Task: estimate the PBEsol result for Mo3Nb2Ta (Cmm2, no. 35).
Answer: computed bandgap energy 0.0 eV